Calculated properties

Compound	System	Functional	Remark	Result
α-cristobalite SiO2(101) with a single-silanol density of 4.9 nm⁻²	band of the Si-H stretch of SiH3 bonded to O (2 modes per cell) at the reacting site after the step Hf-O-H* + SiH3(NiPr2) → Hf-O-SiH3* + HNiPr2 (earlier: HfCl4 binds at O-H and loses Cl as HCl, then H2O replaces the grafted group's Cl with OH, releasing HCl (three times)), in-plane cell area of 1.6 nm²	rev-vdW-DF2	the product may have lower forms	mean length of the stretching bonds 1.493 Å
Si(100)-(2×1):H,OH (one of each per dimer, OH at the same end of every dimer in a row)	band of the Si-O stretch of O bonded to Hf and Si (mixed with the Hf-O stretch of O bonded to Hf and Si; one mode per cell) at the reacting site after the step O-H* + Hf(NEtMe)4 → O-Hf(NEtMe)3* + HNEtMe, in-plane cell area of 1.2 nm²	r2SCAN+rVV10	the product may have lower forms	mean length of the stretching bonds 1.638 Å; Cartesian force constant between the bond's two atoms (along the bond) 24.5 eV/Å²; share of the named motion in the band 55 %
bare (0001) facet of β-phase Si3N4	band of the N-C stretch of CH2 bonded to C and N (mixed with the rock of CH3 bonded to N; rock of CH3 bonded to C; the 2nd highest in wavenumber of 3 such; 2 modes per cell) at the reacting site after the step Hf(NEtMe)4 → Hf(NEtMe)3* + NEtMe*, in-plane cell area of 1.5 nm²	GGA-PBEsol	the product may have lower forms	mean length of the stretching bonds 1.465 Å